{"formula": "the gas-phase dissociative ionization e⁻ + BH3(PH3) → BH2(PH3)⁺ + H + 2 e⁻", "xc": "r²SCAN-D4//ωB97X-D3(BJ)", "remark": "not checked against measurements", "thermochemical threshold energy at 0 K [eV]": 10.66}
{"formula": "gas-phase ion-pair formation e⁻ + SiCl2(NEt2) → SiCl2⁻ + NEt2⁺ (rearranged) + e⁻", "xc": "PBE0-D3(BJ)//ωB97X-D3(BJ)", "remark": "not checked against measurements", "thermochemical threshold energy at 0 K [eV]": 6.17}
{"formula": "gas-phase dissociative ionization e⁻ + PMe2(SMe) → PMe2 + SMe⁺ + 2 e⁻", "xc": "PBE0-D3(BJ)//ωB97X-D3(BJ)", "remark": "not checked against measurements", "thermochemical threshold energy at 0 K [eV]": 11.92}
{"formula": "the gas-phase dissociative ionization e⁻ + PCl2(NCO) → PCl2⁺ + NCO + 2 e⁻", "xc": "CCSD(T)//ωB97X-D3(BJ)", "remark": "not checked against measurements", "thermochemical threshold energy at 0 K [eV]": 12.16}